PtPdSi₂ (space group Pmn2₁), (100) surface, 3.6 Å thick by PBEsol → average DOS within approximately ±0.2 eV of the Fermi level 0.637 states/eV per atom
elemental silver, slab cut parallel to the (111) plane, thickness ~9 Å, Cu replacing the outermost Ag atoms by PBE → average DOS within approximately ±0.2 eV of the Fermi level 0.303 states/eV per atom
hexagonal Ni₃Sn, (0001) surface, 4.2 Å thick by r²SCAN → average DOS within approximately ±0.2 eV of the Fermi level 1.378 states/eV per atom
TaMoS₄ (space group C2/m), two-dimensional (2D) nanosheet, 1L by LDA → average DOS within approximately ±0.2 eV of the Fermi level 0.463 states/eV per atom
gold (space group Fm3̄m), (111) surface, 9.4 Å thick by WC → average DOS within approximately ±0.2 eV of the Fermi level 0.312 states/eV per atom
Ti2Te2P (space group R-3m), sheet, 2 layers by LDA → average DOS within approximately ±0.2 eV of the Fermi level 0.499 states/eV per atom
Li₂GaPTe, slab cut parallel to the (110) plane, thickness: approx. 10 Å, indexing: ordered cell, substitution: Ag for outermost Li by r²SCAN (remark: doubtful) → average DOS within approximately ±0.2 eV of the Fermi level 0.317 states/eV per atom
TiNbO₄ (space group Cmmm) by optB88-vdW → average DOS within approximately ±0.2 eV of the Fermi level 0.608 states/eV per atom